First-principles data

[r2SCAN] GeSi₃ (P31m), phosphorus substituting for germanium (site 2 of 2), 11.1% P substitution: lattice constant a = 6.701 Å, lattice constant c = 6.337 Å, mean distance from the doped site to its 4 nearest neighbours = 2.354 Å, change in volume per atom = -0.838 %
[r2SCAN] beta-molybdenum digermanide, niobium substituting for germanium, substituted fraction x = 1/18: lattice constant a = 3.325 Å, lattice constant c = 8.290 Å, mean distance from the doped site to its 10 nearest neighbours = 2.749 Å, change in volume per atom = 1.523 %
[r2SCAN] TaWN₂ (Cmc2₁): lattice constant a = 5.747 Å, lattice constant b = 5.793 Å, lattice constant c = 5.030 Å, density = 15.58 g/cm³, mean distance to the nearest neighbour = 2.194 Å, shortest distance between two atoms = 2.192 Å
[PBEsol] Ag5F3Br2 (C2/m): lattice constant a = 12.56 Å, lattice constant b = 3.982 Å, lattice constant c = 8.537 Å, density = 7.187 g/cm³, mean distance to the nearest neighbour = 2.466 Å, β of the conventional cell = 125.1 °
[r2SCAN] VWCr2 (P4/mmm), Ta substituting for W, 1 in 8: lattice constant a = 4.188 Å, lattice constant c = 2.970 Å, mean distance from the doped site to its 8 nearest neighbours = 2.589 Å, change in volume per atom = 0.471 %
[r2SCAN] TiVO3 (R3c), Mg substituting for V, 1 in 8: lattice constant a = 5.041 Å, lattice constant c = 13.99 Å, mean distance from the doped site to its 6 nearest neighbours = 2.071 Å, change in volume per atom = -0.103 %
[r2SCAN] pyrite-type iridium oxide, cobalt substituting for iridium, substituted fraction x = 1/16: lattice constant a = 4.863 Å, mean distance from the doped site to its 6 nearest neighbours = 1.954 Å, change in volume per atom = -1.091 %
[r2SCAN] Pd2InF8 (C2/m), Cl substituting for F (site 3 of 3), 1 in 24: lattice constant a = 9.165 Å, lattice constant b = 6.935 Å, lattice constant c = 4.954 Å, mean distance from the doped site to its 2 nearest neighbours = 2.339 Å, change in volume per atom = 4.199 %